[HSE] elemental silicon-I, In_Si–Sn_Si, charge 0, spin 1/2, about C3v symmetry, nucleus: Si with 4 Si at 2.34 to 2.36 Å, 7.87 Å from the atom with the most spin, mean of 3 alike (remark: the isotropic part lacks core polarization): ²⁹Si HFC Axx (principal value of smallest magnitude) = -3.43 MHz, middle principal silicon-29 HFC value by magnitude = -3.68 MHz, largest-magnitude principal value of the ²⁹Si hyperfine tensor = -9.19 MHz
[HSE] β-trisilicon tetranitride, P_Si–H_i, charge -1, spin 1/2, about C1 symmetry, nucleus: Si with 4 N at 1.73 to 1.75 Å, 2.91 Å from the atom with the most spin (remark: this charge is never the stable one; the isotropic part lacks core polarization): ²⁹Si HFC Axx (principal value of smallest magnitude) = -25.2 MHz, middle principal silicon-29 HFC value by magnitude = -25.7 MHz, largest-magnitude principal value of the ²⁹Si hyperfine tensor = -31.3 MHz